First-principles data

hydroxylated α-Al2O3(1-102), with 4.1 terminal OH and 4.1 bridging OH per nm², etch step *Al + *OH + HCl(g) → *Al-Cl + H2O(g) (HCl turning OH into H2O), 1.22 nm² cell by HSE06-D3(BJ)//r²SCAN+rVV10 → theoretical thin-slab bandgap (before the etch step, surface states included) 6.15 eV, E_HOMO − E_vac of the slab before reaction -7.38 eV, lowest unoccupied level of the slab relative to the vacuum level before reaction -1.23 eV, theoretical post-step slab gap (thin slab, incl. surface states, free of gaseous products) 5.84 eV, highest occupied energy level of the slab relative to vacuum after the reaction step and removal of any gaseous product -7.56 eV, lowest unoccupied energy level of the slab relative to vacuum after the reaction step and removal of any gaseous product -1.72 eV
free-standing (111) slab of monoclinic (P21/c) Hf₀.₅Zr₀.₅O₂ with 6 cation layers, Hf and Zr in alternate planes, bare, doped with 2 N for O and 1 O vacancy per 49 Å² cell, dopants in the middle layers by LDA on r²SCAN+rVV10 geometries (remark: not checked against measurements) → energy to dissolve nitrogen, consuming NH₃ and producing H₂O 3.206 eV per N, absolute difference in vacuum-level step between the doped and undoped films 0.01 eV
amorphous Ga-Zn-O with Ga:Zn = 1:1, O atom (bonded to 3 Ga; 2.67 Å from the defect) at an O vacancy holding two H (charge 0; as two H on metals; the missing O was bonded to 2 Ga and 1 Zn; nearest metals Ga at 1.8 Å, Ga at 2.1 Å, Zn at 2.1 Å, Ga at 3.5 Å and Zn at 3.7 Å) by LAK on r²SCAN geometries (remark: such values missed their lab check; a learned potential made the glass) → oxygen-17 quadrupolar coupling C_Q 4.36 MHz
RhAl intermetallic (Pm3̄m, #221), Zr diffusion by exchange with a vacancy, on Al's site, paired with a vacancy of Al by optB86b-vdW on r²SCAN geometries (remark: not checked against measurements; activation energies built on it missed their lab check) → migration barrier in all three dimensions 2.31 eV, E_saddle,max (solute hops) − E_min (solute–vacancy pair) 2.31 eV
amorphous Si₃N₄ with F and NH surface densities of 4.3 and 4.3 nm⁻², respectively, etch step (*N)3SiF + CH3F(g) → (*N)2SiF2 + *N(CH3) (CH3F breaking the Si-N back bond), at the Si that starts bonded to F at 1.58, N at 1.73, N at 1.77 and N at 1.80 Å, whose 1.80 Å bond breaks, 1.16 nm² cell by RPBE//r²SCAN+rVV10 (remark: not checked against measurements; one patch of a glass that a learned potential made; one site of one small amorphous model; the surface is metastable, as it has a lower form) → adsorption energy E_ads before reaction (negative = exothermic) -0.02 eV
inverse spinel Zn₂SnO₄ (P4₁22, #91), Sr_Sn defect by DD-RSH-CAM → FWHM at room temperature of the luminescence from hole capture by a centre of charge -1 0.65 eV
zircon-type ZrSiO₄, Cu_Zr defect by DFT-r2SCAN → copper Bader net charge at a total defect charge of +1 1.55 e, copper Bader net charge at a total defect charge of -1 1.55 e, copper Bader net charge at a total defect charge of -2 1.38 e, copper Bader net charge at a total defect charge of -3 0.84 e
grain-boundary diffusion of Ru along the Σ11 (113)[11̄0] symmetric tilt boundary of fcc Ir by DFT-PBEsol (remark: the same calculation in r2SCAN missed its lab check) → total activation energy for diffusion along [11̄0] 3.00 eV, total activation energy for diffusion along [332̄] 4.35 eV
loss of H⁺ and H₂O from [Ce(C₂H₄NO₂)₂(H₂O)₅]⁺ to give [Ce(C₂H₄NO₂)₂(OH)(H₂O)₃] in water, ligand, in any protonation state: glycinate by PBE0-D3(BJ)/SMD//B3LYP-D4 with 12 explicit outer waters (remark: the same calculation in ωB97M-V/SMD missed its lab check; the method's mean absolute error on like measurements is 2.2 log units) → pK_a at 25 °C 11.5
CH3 adsorbed on Al-terminated γ-TiAl(110) precovered with 7.3 I per nm², 1.37 nm² cell by RPBE//rev-vdW-DF2 (remark: the same calculation in rev-vdW-DF2 missed its lab check on clean surfaces; the surface itself rearranges; the layer rearranges into a lower form than its reference; the layer has a lower arrangement that the search missed; the search may have missed a lower arrangement of the layer; may include a further rebuilding of the surface) → Ead (negative = bound) -0.52 eV
W(110)/a-Al₂O₃/W(110) stack with 6.2 extra O atoms per nm², interstitial O (1.4 Å outside the electrode's outer plane; nearest its centre are O at 0.0 Å, W at 2.1 Å and W at 2.1 Å) in a stack by PBEsol on r²SCAN geometries (remark: atoms' shifts narrowly missed their lab check; one small model of the interface; the stack has a lower, rebuilt form) → initial-state contribution to the defect-induced Al 2p binding-energy shift ΔEB, averaged over 2 atoms 3.4 Å from the defect center (algebraically higher of 2 distinct shifts at that distance) -0.12 eV
the reaction CH3CH2I* → CH2CH2I* + H* on Ru(0001) precovered with 1.3 PhEt per nm², 1.59 nm² cell, PhEt: ethylbenzene by RPBE//rev-vdW-DF2 (remark: any barrier to entering the layer is left out; a reactant or product has no intact minimum; further bonds break past the saddle) → energy of the activated complex relative to the reactant in the gas phase 0.07 eV